First-principles data

Task: estimate the r²SCAN+rVV10 result for initially bare Ag(111), after adsorbing 6.9 N per nm² (0.86 nm² cell) (remark: a rebuilt layer, which a real surface needn't reach).
Answer: mean net Bader charge on added N coordinated to 6 Ag and lying more than 0.6 Å below at least one of them -1.08 e and average distance between added N and its bonded Ag neighbors (6 in all, at least one more than 0.6 Å above it) 2.162 Å

Task: estimate the r²SCAN+rVV10 result for clean Si0.5Ge0.5(100)-p(2×2) with asymmetric dimers after uptake of 6.5 Cl/nm² (1.23 nm² supercell) (remark: one random arrangement of the alloy).
Answer: avg. Bader partial charge, added Cl on 1 Ge -0.53 e and average Cl–Ge bond length of added Cl bonded to 1 Ge 2.163 Å

Q: What does r²SCAN+rVV10 give for β-Si3N4(0001) bearing 6.0 OH and 6.0 NH per nm², following the adsorption of 4.0 HF per nm² (1.50 nm² supercell) (remark: a rebuilt layer, which a real surface needn't reach; the starting surface has a lower form)?
A: The avg. Bader partial charge, added H on 1 N is 0.39 e and the average H–N bond length of added H bonded to 1 N is 1.015 Å.

Task: estimate the r²SCAN+rVV10 result for diamond(100)-(2×1), with one H on each dimer atom, after replacing 15.8 H per nm² by F (1.01 nm² supercell).
Answer: avg. Bader partial charge, added F on 1 C -0.65 e and average F–C bond length of added F bonded to 1 C 1.347 Å

Q: What does r²SCAN+rVV10 give for HCl/Si(111)-(2×2) (adatoms plus rest atoms) at 3.9 HCl nm⁻², from the clean surface (1.53 nm² supercell) (remark: a rebuilt layer, which a real surface needn't reach)?
A: The avg. Bader partial charge, added Cl on 1 Si is -0.77 e and the average Cl–Si bond length of added Cl bonded to 1 Si is 2.079 Å.

Q: What does r²SCAN+rVV10 give for 3.7 H/nm² adsorbed on the initially bare 4H-SiC (11-20) surface (1.07 nm² supercell)?
A: The avg. Bader partial charge, added H on 1 C is 0.04 e and the average H–C bond length of added H bonded to 1 C is 1.098 Å.

Q: What does r²SCAN+rVV10 give for initially bare α-quartz SiO2(0001), closed by siloxane bridges, after replacing 7.0 O per nm² by S (1.44 nm² cell)?
A: The avg. Bader partial charge, added S on 2 Si is -1.40 e and the average S–Si bond length of added S bonded to 2 Si is 2.131 Å.

Task: estimate the r²SCAN+rVV10 result for Ru(10-10) + 1.1 S/nm² (adsorbed on the bare surface) (0.92 nm² supercell) (remark: r2SCAN+rVV10's magnetism here may be an artefact).
Answer: avg. Bader partial charge, added S on 4 Ru -0.55 e and average S–Ru bond length of added S bonded to 4 Ru 2.391 Å

Q: What does r²SCAN+rVV10 give for HBr/hexagonal La2O3(0001) at 11.6 HBr nm⁻², from the clean surface (1.20 nm² supercell) (remark: a rebuilt layer, which a real surface needn't reach)?
A: The avg. Bader partial charge, added H on 1 O is 0.58 e and the average H–O bond length of added H bonded to 1 O is 0.969 Å.

Task: estimate the r²SCAN+rVV10 result for Rh(100) + 13.9 Br/nm² (adsorbed on the bare surface) (1.15 nm² supercell) (remark: a rebuilt layer, which a real surface needn't reach; its electronic state is in doubt).
Answer: avg. Bader partial charge, added Br on 2 Rh -0.33 e and average Br–Rh bond length of added Br bonded to 2 Rh 2.513 Å

Task: estimate the r²SCAN+rVV10 result for W(110) + 7.1 N/nm² (adsorbed on the bare surface) (0.85 nm² supercell).
Answer: avg. Bader partial charge, added N on 3 W -1.34 e and average N–W bond length of added N bonded to 3 W 1.981 Å

Q: What does r²SCAN+rVV10 give for Ir(100) + 10.2 F/nm² (adsorbed on the bare surface) (1.18 nm² supercell)?
A: The avg. Bader partial charge, added F on 2 Ir is -0.57 e and the average F–Ir bond length of added F bonded to 2 Ir is 2.081 Å.

Task: estimate the r²SCAN+rVV10 result for initially bare GaN(10-10), after replacing 4.1 N per nm² by 3 Br each (0.99 nm² cell) (remark: a rebuilt layer, which a real surface needn't reach).
Answer: avg. Bader partial charge, added Br on 1 Ga -0.48 e and average Br–Ga bond length of added Br bonded to 1 Ga 2.293 Å

Q: What does r²SCAN+rVV10 give for hydroxylated α-Al2O3(1-102), with 4.1 terminal OH and 4.1 bridging OH per nm², after adsorbing 4.9 HF per nm² (1.22 nm² supercell) (remark: the starting surface has a lower form)?
A: The avg. Bader partial charge, added H on 1 O is 0.64 e and the average H–O bond length of added H bonded to 1 O is 0.988 Å.

Q: What does r²SCAN+rVV10 give for Br-covered GaAs(110) at a coverage of 1.5 Br atoms/nm², starting from the clean surface (1.35 nm² supercell)?
A: The avg. Bader partial charge, added Br on 1 As is -0.37 e and the average Br–As bond length of added Br bonded to 1 As is 2.363 Å.

Task: estimate the r²SCAN+rVV10 result for the AlN(0001) surface precovered with 3/4 ML OH and 1/4 ML H2O atop Al, with 1.0 HF per nm² then adsorbed (1.00 nm² supercell) (remark: a rebuilt layer, which a real surface needn't reach; the polar slab has an unscreened field; the starting surface has a lower form).
Answer: avg. Bader partial charge, added F on 1 Al -0.88 e and average F–Al bond length of added F bonded to 1 Al 1.668 Å